compound  symmetry  case  theory  remark  effective mass of electrons [m₀]  measured
C4H4Cl2  P-1  at 4.5 GPa  r2SCAN+D3(BJ)  -  0.78  -
chalcopyrite ZnSiP2  I-42d  -  r2SCAN  -  0.35  electron mass = 0.11 m_e (300 K, Hall effect)
Ba2Sr2SnS5  P1, no. 1  P1 ordering, 56% unlike pairs  r2SCAN  doubtful  0.46  -
C2H8FN4O4P  Cc, no. 9  under uniaxial strain of -2.4% in the [001] direction, other dimensions fixed  rVV10  doubtful  3.37  -
Mg3Al2P4  C2/c, no. 15  pressure: 6 GPa  r2SCAN  -  0.39  -
scandium(III) fluoride  P63/mmc, no. 194  -  HSE06  -  3.42  -
SnO  Pmn21  +2.25% shear strain between [100] and [001]  HSE06+D3(BJ)  -  0.34  -
C20H13Br2P  P-1, no. 2  -  LDA  -  2.46  -
KAgGaBO4  I-4  -  r2SCAN  -  0.37  -
KCdCO3F  P-6m2, no. 187  -  r2SCAN  -  0.44  -
In2Al3N5  C2/m, no. 12  +1% (001) biaxial strain  PBEsol  doubtful  0.32  -
Na4CdAs2  R-3m, no. 166  -1.2% (0001) biaxial strain  HSE06  -  0.17  -
SnB2TiO6  R-3, no. 148  -  r2SCAN  doubtful  2.13  -
Na2TlNbO4  I-42m, no. 121  -  mTASK  -  0.76  -
BaAl2TiO6  R32, no. 155  -  HSE06  -  0.92  -
K2NiF4-type dicalcium germanate  -  +1.5% (001) biaxial strain  HSE06  -  0.41  -
Ba3SnS4  P4/mmm, no. 123  -  mBJ  -  0.28  -
C10H9IN2O  P-1, no. 2  -  r2SCAN+D3(BJ)  -  2.59  -
tungstic oxide  Pbcn, no. 60  pressure: 12 GPa  PBEsol  doubtful: the result may have an error that comes from the set-up or the analysis  0.40  WO3 (P21/c) at ambient pressure: electron mass = 0.9 m_e (298 K, approximate value)
InCuTiCl6  P312, no. 149  -  vdW-DF-C09  doubtful: the gap is so narrow that the bands may be inverted  2.19  -
C8H8OSe2  P-1, no. 2  pressure: 1 GPa  LDA  doubtful  3.75  -
ZrPt3S8  P-3m1  -  PBEsol  doubtful: the gap is so narrow that the bands may be inverted  0.57  -
indium(II) sulfide  Pnnm, no. 58  +4.5% [010]/[001] shear strain  mBEEF  -  0.41  unstrained InS (orthorhombic, Pnnm): electron mass = 0.4 m_e
AgCu2VSe4  P-42m  -  TASK  -  2.02  -
tetragonal platinous sulfide  -  -1.5% (001) biaxial strain  PBEsol  doubtful  1.14  -
LiY2RuO6  P21/c, no. 14  with the lattice vectors of LiLa2RuO6  PBEsol  doubtful  1.79  -
Rb2TeCl4Br2  I4/mmm, no. 139  -  WC  -  0.58  -
AlH3  R-3c  at 5 GPa  WC  -  0.33  -
yttrium monoaluminate  Pnma, no. 62  biaxially strained by +3% in the (100) plane, cell otherwise fixed  r2SCAN  -  1.71  -
Hf3S5Se  Cm  +0.75% shear strain between [010] and [100]  rev-vdW-DF2  doubtful  0.54  -
YAlCl6  C2, no. 5  +2% (001) biaxial strain  HSE06+D3  doubtful: two programs disagree under rev-vdW-DF2  1.19  -
C7H6N4Se3  P-1, no. 2  -  r2SCAN+D3(BJ)  -  1.59  -